With r²SCAN+SOC, we obtain for a neutral zinc self-interstitial in Pt2Zn3Sn2 (P63/mmc, No. 194) (42 atoms/cell) a DOS near E_F (about ±0.4 eV) of 0.239 states/eV per atom.
Calculations on NbIr8 (I4/mmm, No. 139) with SCAN yield a DOS near E_F (about ±0.4 eV) of 0.869 states/eV per atom.
With HSE06+D3(BJ), we obtain for NbW2S3Te3 (Cm, No. 8) a DOS near E_F (about ±0.4 eV) of 0.251 states/eV per atom.
Calculations on CoAg2Cu2 (Fmmm, No. 69) with r²SCAN yield a DOS near E_F (about ±0.4 eV) of 0.417 states/eV per atom, a spin polarization P close to the Fermi level of -33.34 % and a largest single-site spin moment (m_max) of 1.832 μ_B.